First-principles data

Ag2LiCl3 [Fmmm] | DFT-PBEsol (remark: doubtful: it relaxed to a cell whose proportions differ from the given one's by over 8%) | volume: 19 Å^3/atom
MoNb2SiGe5 [C2] | PET-MAD-S 1.6 (machine-learned potential) | volume: 15 Å^3/atom